Computed values

Q: What does r2SCAN meta-GGA give for Mo_i in amorphous Hf$_{2}$Si$_{2}$O$_{5}$N$_{2}$ (charge +2, Fermi level at mid-gap, mean over cells' lowest sites) (remark: not checked against measurements; a learned potential made the glass)?
A: The insertion energy relative to bulk Mo is 2.08 eV and the solution energy relative to a free Mo atom is -3.54 eV.